First-principles data

MgSi2 (R-3m, rhombohedral) / DFT-PBEsol (remark: doubtful) / electronic density of states near the Fermi level (within about 0.4 eV) 0.287 states/eV per atom
Nb8CN5 (C222, orthorhombic) / DFT (LDA) / electronic density of states near the Fermi level (within about 0.4 eV) 0.419 states/eV per atom / enthalpy of mixing ΔH_mix from the I4/mmm end members Nb4N3 and Nb4C3 2.588 meV per atom
Mn2SbBi (P-6m2, hexagonal), Pb substituting for Bi, 12.5% Pb / DFT-PBE / electronic density of states near the Fermi level (within about 0.4 eV) 0.563 states/eV per atom / spin polarization near E_F -8.09 % / net spin magnetic moment per cell 53.81 μB / maximum atom-resolved spin moment 3.449 μB
In2CaSi2 (P4mm, tetragonal), Pb substituting for In (site 1 of 2), 25% Pb / PW91 / electronic density of states near the Fermi level (within about 0.4 eV) 0.212 states/eV per atom
Ga3Pd7 (C2/m, monoclinic), In substituting for Pd (site 4 of 4), 14.3% In / DFT-r2SCAN / electronic density of states near the Fermi level (within about 0.4 eV) 0.348 states/eV per atom
PtNiSi2 (Pmn21), (100) surface, 5.2 Å film / DFT-PBEsol / electronic density of states near the Fermi level (within about 0.4 eV) 0.451 states/eV per atom
ditungsten carbide (P-31m, trigonal), F substituting for C (site 1 of 2), 1 in 9 / SCAN / electronic density of states near the Fermi level (within about 0.4 eV) 0.552 states/eV per atom
TiWZr3C5 (R3m, rhombohedral) / DFT-PBE / electronic density of states near the Fermi level (within about 0.4 eV) 0.248 states/eV per atom